Computed values

## C14 HfMn2 in P63/mmc
optB86b-vdW results
spin moment per Hf atom: 0.08 μ_B
spin moment per Mn atom: 0.96 μ_B

## C15 HfCo2 in Fd-3m
revTPSS results
spin moment per Hf atom: 0.12 μ_B
spin moment per Co atom: 0.80 μ_B